OFR2 predicts that FeCo2Ge2 (Pmma) has a DOS near EF (about ±0.4 eV) of 0.768 states/eV per atom, a spin polarization P close to the Fermi level of -23.79 % and a highest spin magnetic moment among all atomic sites of 2.376 Bohr magnetons.
HISS predicts that a Va_Mo[0] center (site 2 of 3) in Mo5V4 (C2/m) (supercell of 36 atoms) has a DOS near EF (about ±0.4 eV) of 0.591 states/eV per atom.
revTPSS predicts that TiWSiGe3 (C2) has a DOS near EF (about ±0.4 eV) of 0.439 states/eV per atom.
r²SCAN gives a Ni_Co center in Co2Pt2SiGe (P4mm) (dopant: Ni, 12.5%) a DOS near EF (about ±0.4 eV) of 0.518 states/eV per atom, a spin polarization P close to the Fermi level of -55.43 %, a net μ_spin per cell of 5.554 Bohr magnetons and a highest spin magnetic moment among all atomic sites of 1.427 Bohr magnetons.